Calculated properties

Formula, Symmetry, Method, Remark, Result
Au3O2(CO3)2, P21/c, r2SCAN, -, "dE_g/dP 12.8 meV/GPa; calculated V(dE_g/dV) -0.60 eV; calculated rate of change of the minimum vertical gap with the natural logarithm of volume -0.87 eV; relative change in magnetic moment per unit volumetric strain, (dM/M)/(dV/V) -1.15; bulk modulus 46.6 GPa"
V7(PO4)6, P-1, r²SCAN+U, -, "dE_g/dP -4.2 meV/GPa; calculated V(dE_g/dV) 0.52 eV; calculated rate of change of the minimum vertical gap with the natural logarithm of volume 0.32 eV; relative change in magnetic moment per unit volumetric strain, (dM/M)/(dV/V) 0.07; bulk modulus 123 GPa"
Sr3Ta6Si4O26, P-62m, r2SCAN, -, dE_g/dP 56.6 meV/GPa; calculated V(dE_g/dV) -5.33 eV; calculated rate of change of the minimum vertical gap with the natural logarithm of volume -5.32 eV; bulk modulus 94.1 GPa
Rb5AuCl4, I4/mmm, r²SCAN+rVV10, -, dE_g/dP -63.8 meV/GPa; calculated V(dE_g/dV) 1.10 eV; calculated rate of change of the minimum vertical gap with the natural logarithm of volume 1.10 eV; bulk modulus 17.2 GPa
Sr2Cu3O5, Cmmm, r2SCAN, -, "dE_g/dP 1.6 meV/GPa; calculated V(dE_g/dV) -0.16 eV; calculated rate of change of the minimum vertical gap with the natural logarithm of volume -0.51 eV; relative change in magnetic moment per unit volumetric strain, (dM/M)/(dV/V) 0.10; bulk modulus 103 GPa"
TlDyP2Se6, P21, r²SCAN+rVV10, 4f levels left out, dE_g/dP -104 meV/GPa; calculated V(dE_g/dV) 3.00 eV; calculated rate of change of the minimum vertical gap with the natural logarithm of volume 2.61 eV; bulk modulus 28.9 GPa
C10H8O6Pb, C2/c, r²SCAN+rVV10, -, dE_g/dP -84.0 meV/GPa; calculated V(dE_g/dV) 1.77 eV; calculated rate of change of the minimum vertical gap with the natural logarithm of volume 1.06 eV; bulk modulus 21.1 GPa
Tl(HF)2(AsF6)F2, P21/c, r²SCAN+rVV10, -, dE_g/dP 59.0 meV/GPa; calculated V(dE_g/dV) -1.43 eV; calculated rate of change of the minimum vertical gap with the natural logarithm of volume -1.43 eV; bulk modulus 24.3 GPa